{"compound": "VAlO4", "space_group": "Pnc2, no. 30", "system": "neutral vanadium vacancy (Vac_V), relative to the pure elements, supercell of 24 atoms", "method": "HSE06 hybrid DFT", "formation energy E_f [eV]": 15.02}